DFT results

[DLPNO-CCSD(T)/CBS//B3LYP-D4 plus ωB97M-V/SMD solvation with no outer waters and a literature proton hydration energy] H⁺ release from C2H4O2S forming C2H3O2S⁻ in aqueous medium, ligand, in any protonation state: thioglycolate (remark: the same calculation in ωB97M-V/SMD missed its lab check; the method's mean absolute error on like measurements is 3.2 log units): acid dissociation exponent at 25 °C = 7.2
[r2SCAN-D4/SMD//B3LYP-D4 with 12 explicit outer waters] [Si(C2H4NO2)(OH)4]⁻ + H2O = [Si(C2H4NO2)(OH)5]²⁻ + H⁺ (aqueous), ligand, in any protonation state: glycinate (remark: the same calculation in ωB97M-V/SMD missed its lab check; the method's mean absolute error on like measurements is 2.6 log units): acid dissociation exponent at 25 °C = 11.5
[PBE0-D3(BJ)/SMD//B3LYP-D4 with no outer waters and a literature proton hydration energy] the aqueous equilibrium [Au(NH3)(H2O)3]³⁺ ⇌ [Au(NH3)(OH)(H2O)2]²⁺ + H⁺ (remark: the same calculation in ωB97M-V/SMD missed its lab check; the method's mean absolute error on like measurements is 4.1 log units): acid dissociation exponent at 25 °C = -15.2
[r2SCAN-D4/SMD//B3LYP-D4 with no outer waters and a literature proton hydration energy] the aqueous equilibrium [Si(C4H4O6)(OH)3]⁻ ⇌ [Si(C4H3O6)(OH)3]²⁻ + H⁺, ligand, in any protonation state: L-tartrate (remark: the same calculation in ωB97M-V/SMD missed its lab check; the method's mean absolute error on like measurements is 4.0 log units): acid dissociation exponent at 25 °C = 4.1
[r2SCAN-D4/SMD//B3LYP-D4 with 12 explicit outer waters] dissociation of [FeCl3(H2O)3] into [FeCl3(OH)]⁻, H⁺ and 2 H2O in water (remark: the same calculation in ωB97M-V/SMD missed its lab check; the method's mean absolute error on like measurements is 2.6 log units): acid dissociation exponent at 25 °C = 3.6
[r2SCAN-D4/SMD//B3LYP-D4 with 12 explicit outer waters] aqueous acid–base equilibrium [Zr(O2)(OH)2(H2O)2] ⇌ H⁺ + [Zr(O2)(OH)3(H2O)]⁻, ligand, in any protonation state: peroxide (remark: the same calculation in ωB97M-V/SMD missed its lab check; the method's mean absolute error on like measurements is 2.6 log units): acid dissociation exponent at 25 °C = 2.3
[PBE0-D3(BJ)/SMD//B3LYP-D4 with 12 explicit outer waters] the aqueous equilibrium [Mn(OH)(H2O)5]²⁺ ⇌ [Mn(OH)2(H2O)4]⁺ + H⁺ (remark: the same calculation in ωB97M-V/SMD missed its lab check; the method's mean absolute error on like measurements is 2.2 log units; a structure keeps a stray imaginary mode): acid dissociation exponent at 25 °C = 2.5
[PBE0-D3(BJ)/SMD//B3LYP-D4 with no outer waters and a literature proton hydration energy] aqueous acid–base equilibrium [MoO2(C4H5O6)(OH)(H2O)] ⇌ H⁺ + [MoO2(C4H4O6)(OH)(H2O)]⁻, ligand, in any protonation state: L-tartrate (remark: the same calculation in ωB97M-V/SMD missed its lab check; the method's mean absolute error on like measurements is 4.1 log units): acid dissociation exponent at 25 °C = -1.3
[DLPNO-CCSD(T)/CBS//B3LYP-D4 plus ωB97M-V/SMD solvation with no outer waters and a literature proton hydration energy] loss of H⁺ from [Sb(OH)4(H2O)2]⁺ to give [Sb(OH)5(H2O)] in water (remark: the same calculation in ωB97M-V/SMD missed its lab check; the method's mean absolute error on like measurements is 4.4 log units): acid dissociation exponent at 25 °C = -5.1
[r2SCAN-D4/SMD//B3LYP-D4 with 12 explicit outer waters] aqueous equilibrium [Ce(H2O)9]⁴⁺ ⇌ [Ce(OH)(H2O)7]³⁺ + H2O + H⁺ (remark: the same calculation in ωB97M-V/SMD missed its lab check; the method's mean absolute error on like measurements is 2.6 log units): acid dissociation exponent at 25 °C = -1.2
[PBE0-D3(BJ)/SMD//B3LYP-D4 with 12 explicit outer waters] the aqueous equilibrium [V(OH)2(H2O)4]⁺ ⇌ [V(OH)3(H2O)3] + H⁺ (remark: the same calculation in ωB97M-V/SMD missed its lab check; the method's mean absolute error on like measurements is 2.2 log units): acid dissociation exponent at 25 °C = 5.1
[ωB97M-V/C-PCM//B3LYP-D4 with no outer waters and a literature proton hydration energy] acid dissociation [NbOF2(OH)2(H2O)]⁻ ⇌ [NbOF2(OH)3]²⁻ + H⁺ in aqueous solution (remark: the same calculation in ωB97M-V/SMD missed its lab check): acid dissociation exponent at 25 °C = 13.0
[DLPNO-CCSD(T)/CBS//B3LYP-D4 plus ωB97M-V/SMD solvation with no outer waters and a literature proton hydration energy] dissociation of [In(OH)3(H2O)3] into [In(OH)4]⁻, H⁺ and 2 H2O in water (remark: the same calculation in ωB97M-V/SMD missed its lab check; the method's mean absolute error on like measurements is 4.4 log units): acid dissociation exponent at 25 °C = 6.6
[PBE0-D3(BJ)/SMD//B3LYP-D4 with 12 explicit outer waters] the aqueous equilibrium [Au(OH)3(H2O)] ⇌ [Au(OH)4]⁻ + H⁺ (remark: the same calculation in ωB97M-V/SMD missed its lab check; the method's mean absolute error on like measurements is 2.2 log units): acid dissociation exponent at 25 °C = 3.5
[DLPNO-CCSD(T)/CBS//B3LYP-D4 plus ωB97M-V/SMD solvation with no outer waters and a literature proton hydration energy] solution-phase equilibrium [Al(C4H4O6)(H2O)4]⁺ ⇄ [Al(C4H3O6)(H2O)3] + H⁺ + H2O (solvent: water), ligand, in any protonation state: L-tartrate (remark: the same calculation in ωB97M-V/SMD missed its lab check; the method's mean absolute error on like measurements is 4.4 log units): acid dissociation exponent at 25 °C = 0.4
[ωB97M-V/C-PCM//B3LYP-D4 with no outer waters and a literature proton hydration energy] the aqueous equilibrium C2H6NO2⁺ ⇌ C2H5NO2 + H⁺, ligand, in any protonation state: acetohydroxamate (remark: the same calculation in ωB97M-V/SMD missed its lab check): acid dissociation exponent at 25 °C = -8.3